Computed values

Compound & Space group & System & Theory & Remark & top zone-centre optical mode [cm^-1] \\
\hline
FeB-type TiSi & Pnma & (001)-plane biaxial strain: +0.5% & hybrid DFT (HSE06) & without LO-TO splitting & 466 \\
CuLi$_{3}$Cl$_{4}$ & R3m & - & hybrid DFT (HSE06) & without LO-TO splitting & 408 \\
BiK$_{2}$YSeS$_{3}$ & Pm & - & DFT (r2SCAN) & without LO-TO splitting & 253 \\
Al$_{2}$RuRh & Fm-3m & - & DFT (PBEsol) & without LO-TO splitting & 345 \\
CdPb$_{2}$S$_{2}$Se & Cm & biaxially strained by +3% in the (001) plane, cell otherwise fixed & DFT (PBEsol) & without LO-TO splitting & 244 \\
MnGe & P213 & - & hybrid DFT (HSE06) & doubtful; without LO-TO splitting & 212 \\
PdBaO$_{3}$ & P6$_{3}$mc & - & MACE-MPA-0 (machine-learned potential) & without LO-TO splitting & 553 \\
ordered Ga$_{0.5}$Al$_{0.5}$N & R-3m & at 9 GPa & DFT (PBEsol) & without LO-TO splitting & 786 \\